crystal	system	theory	remark	shortest bond length Ti-Si [Å]	longest bond length Ti-Si [Å]	bond length Ti-F (to the adsorbate) [Å]
clean C54 TiSi<sub>2</sub>(001) surface	surface Ti atom (bonded to 8 Si, and to F of the adsorbate; level with the adsorbate-free surface's top heavy atom) beside intact adsorbed hexafluoroacetylacetone (enol), 0.64 nm⁻² coverage	r2SCAN+rVV10	the thin slab distorts; the surface is metastable, as it has a lower form	2.54	2.93	2.26